Computed values

Task: estimate the B2GP-PLYP-D3(BJ)//ωB97X-D3(BJ) result for the gas-phase reaction e + CFCl → CCl + F⁺ + 2e (remark: this method's mean absolute error is over its lab check's limit).
Answer: thermochemical onset at 0 K 22.21 eV

Task: estimate the B2GP-PLYP-D3(BJ)//ωB97X-D3(BJ) result for the gas-phase dissociative electron attachment e⁻ + GeH2(OMe)2 → GeH(OMe)2 + H⁻ (remark: not checked against measurements).
Answer: thermochemical onset at 0 K 2.94 eV